formula & space group & theory & E_form [eV per atom] \\
\hline
Bi1 Sb1 Te3 & R3m & PET-MAD-S 1.6+D3(BJ) (machine-learned potential) & -0.22 \\